Simulation summary

Crystal  Space group  Case  Theory  Electronic DOS in a window of about ±0.4 eV centered on the Fermi energy [states/eV per atom]
(11-20)-oriented SiC surface  #194  7.1 Å thick  DFT-PBEsol  0.203
BaCa5  C2/m  -  DFT (r2SCAN)  1.166